First-principles data

Os2B (P63/mmc)
functional: DFT-PBEsol
shear modulus μ: 218 GPa
elastic modulus (E): 550 GPa

AgAuSiSe3 (Cc)
functional: DFT (r2SCAN)
shear modulus μ: 14 GPa
elastic modulus (E): 35 GPa

chromium mononitride (P-6m2)
functional: DFT (r2SCAN)
shear modulus μ: 193 GPa
elastic modulus (E): 452 GPa
measured: CrN (Fm-3m): Young's modulus 400 GPa (298 K)

Cs4Pr2Se3S4 (P2)
functional: DFT (r2SCAN)
shear modulus μ: 17 GPa
elastic modulus (E): 43 GPa

ReOsGaGe2 (I4mm)
functional: r²SCAN+rVV10
shear modulus μ: 61 GPa
elastic modulus (E): 167 GPa

ordered Ge0.5Si0.5O2 (C2221)
functional: DFT (r2SCAN)
shear modulus μ: 33 GPa
elastic modulus (E): 63 GPa

BiAuTe (C2/c)
functional: r²SCAN+rVV10
shear modulus μ: 22 GPa
elastic modulus (E): 56 GPa

MgGa6Al5Nb3O24 (Cm)
functional: DFT (r2SCAN)
shear modulus μ: 86 GPa
elastic modulus (E): 221 GPa

KSbTe2 (Fd-3m)
functional: DFT (r2SCAN)
shear modulus μ: 17 GPa
elastic modulus (E): 44 GPa

alpha-gadolinium pyrosilicate
functional: DFT (r2SCAN)
shear modulus μ: 52 GPa
elastic modulus (E): 137 GPa

BaAu6In4 (P-6)
functional: DFT (r2SCAN)
shear modulus μ: 18 GPa
elastic modulus (E): 50 GPa

Si3B4O12 (P1)
functional: r²SCAN+rVV10
shear modulus μ: 17.1 GPa
elastic modulus (E): 41.6 GPa

La2ZnSb4 (P-4m2)
functional: DFT-PBEsol
shear modulus μ: 33 GPa
elastic modulus (E): 84 GPa

Al6Sb4O15 (P3)
functional: DFT (r2SCAN)
shear modulus μ: 31 GPa
elastic modulus (E): 75 GPa

LiGa2SnSb (P-4m2)
functional: DFT (r2SCAN)
shear modulus μ: 35 GPa
elastic modulus (E): 84 GPa

W2Si3O12 (R-3c)
functional: DFT (r2SCAN)
shear modulus μ: 50 GPa
elastic modulus (E): 131 GPa

ordered In1.2Ga0.8Te5 (I-4)
functional: r²SCAN+rVV10
shear modulus μ: 18 GPa
elastic modulus (E): 43 GPa

Mo2SiP (P-6m2)
functional: DFT (r2SCAN)
shear modulus μ: 129 GPa
elastic modulus (E): 323 GPa

Zn8Zr7TiN16 (Pm)
functional: DFT (r2SCAN)
shear modulus μ: 46 GPa
elastic modulus (E): 126 GPa

Ba4AgHgGeSb (R3m)
functional: DFT (r2SCAN)
shear modulus μ: 19 GPa
elastic modulus (E): 47 GPa

TlIn8Pb2 (I4/mmm)
functional: DFT (r2SCAN)
shear modulus μ: 4 GPa
elastic modulus (E): 11 GPa

ordered Ta1.5Nb1.5Ga (R32)
functional: DFT (r2SCAN)
shear modulus μ: 38 GPa
elastic modulus (E): 107 GPa

NaAsN2 (I-42d)
functional: r²SCAN+rVV10
shear modulus μ: 59 GPa
elastic modulus (E): 150 GPa

ZrTa2O7 (C2)
functional: DFT (r2SCAN)
shear modulus μ: 57 GPa
elastic modulus (E): 157 GPa